First-principles data

interstitial C at the asymmetric 52.2° grain boundary (3 -4 0)/(2 -11 10) (Σ75) in fcc Cu, site ranked 50 of 70 from the most stable by a learned potential, 1.04 solute atoms per nm²
functional: RPBE
remark: not checked against measurements
segregation energy relative to the most stable bulk Cu site (negative = bound): -0.19 eV